Calculated properties

Ag2InVO5 [P4mm] by DFT (PBEsol) (remark: doubtful: it includes the strain energy of another functional's geometry) -> heat of formation -0.98 eV/atom
CdZnGeO4 [Pmma] by MACE-MPA-0+D3(BJ) (machine-learned potential) -> isotropic shear modulus μ (Hill approximation) 54.82 GPa, Young's modulus (Voigt–Reuss–Hill average) 146.3 GPa, Poisson's ratio (Hill) 0.335, polycrystalline longitudinal elastic wave velocity v_l 5.955 km s⁻¹, polycrystalline transverse sound velocity 2.968 km s⁻¹, elastic-constant Debye temperature T_D 433.2 K
galena (lead sulphide), +1.5% biaxial strain parallel to (001) by DFT (PBE) -> E_strain 4.616 meV atom⁻¹, mean in-plane stress (negative in compression) 1.870 GPa
gallium monotelluride (GaTe), nanosheet, under an in-plane biaxial strain of +1.5% by DFT (PBE) -> effective mass of electrons 0.12 mₑ